Calculated properties

orthorhombic MoO3(100)/rhombohedral CaGa2As2(10-14) interface by r2SCAN+rVV10 with HSE06 band edges → valence-band offset (MoO3 minus CaGa2As2) -3.72 eV, conduction-band offset (MoO3 minus CaGa2As2) -0.917 eV
P63/mmc C(0001) on I4/mmm Ba2PbO4(001) by r2SCAN+rVV10 with HSE06 band edges (remark: this method failed a lab check: a barrier's change between two metals on one substrate) → E_c − E_F at the interface 1.48 eV, E_F − E_v at the interface 0.925 eV
junction between In0.75Ga0.25As0.75P0.25 and InP, (001) orientation, at the in-plane lattice constant of InP by HSE06 + spin-orbit coupling → conduction-band offset (InP minus In0.75Ga0.25As0.75P0.25) 0.310 eV, valence-band offset (In0.75Ga0.25As0.75P0.25 minus InP) 0.376 eV, calculated E_g(In0.75Ga0.25As0.75P0.25) 0.698 eV, calculated E_g(InP) 1.38 eV
GaTe/phosphorene van der Waals heterostructure by r2SCAN+rVV10 with HSE06 band edges → conduction-band offset (GaTe minus phosphorene) 0.237 eV
Fm-3m Cu(111) on P213 RuSi(110) by r2SCAN+rVV10 → minimum interfacial distance 2.23 Å, interface dipole -0.380 eV
film of fcc Cu(110) on monoclinic SrBiO3(10-1) by r2SCAN+rVV10 with HSE06 band edges (remark: this method failed a lab check: a barrier's change between two metals on one substrate) → E_c − E_F at the interface 0.0188 eV, E_F − E_v at the interface 1.07 eV
AuCa2Sr (Pnma) by DFT (r2SCAN) → volume per atom 35.2 Å³ per atom
CF/PtTeS van der Waals heterostructure by r2SCAN+rVV10 → areal binding energy 13.5 meV Å⁻², van der Waals gap 3.03 Å, interface dipole -0.0170 eV